compound & case & functional & remark & isotropic ²⁹Si hyperfine coupling a [MHz] & axial ²⁹Si hyperfine coupling b (A∥ = a + 2b) [MHz] \\
\hline
zinc-blende SiC & Ru$_{\mathrm{Si}}$, 3C polytype, charge +1, spin 1/2, about D2d symmetry, nucleus: Si with 4 C at 1.88 to 1.90 Å, 3.12 Å from the atom with the most spin, mean of 8 alike & hybrid DFT (HSE06) & the isotropic part lacks core polarization & -6.44 & -1.22 \\